Calculated properties

| Compound | Case | Method | Remark | Quadrupole coupling C_Q of ¹⁷O [MHz] |
|---|---|---|---|---|
| InGaZnO4 in a low-density amorphous state at 4.75 g/cm³ | O atom (bonded to 1 In, 1 Ga and 2 Zn; to 1 In, 1 Ga and 1 Zn without the defect; 3.09 Å from the defect) at interstitial H (charge -1; as H on metal; nearest metals Ga at 1.6 Å, In at 2.6 Å, Zn at 2.7 Å, In at 3.4 Å and Ga at 3.6 Å) | HSE06 on r²SCAN geometries | such values missed their lab check; a learned potential made the glass; usually not the lowest form at this charge | 3.00 |